BaRh₂Ge₂ [I4/mmm] by r2SCAN => intensity reflection coefficient at 450 nm 42 %, intensity reflection coefficient at 550 nm 44 %, intensity reflection coefficient at 633 nm 50 %, intensity reflection coefficient at 650 nm 51 %
Y₈As₃S₄ [C2/m] by r2SCAN => intensity reflection coefficient at 450 nm 22 %, intensity reflection coefficient at 550 nm 24 %, intensity reflection coefficient at 633 nm 36 %, intensity reflection coefficient at 650 nm 40 %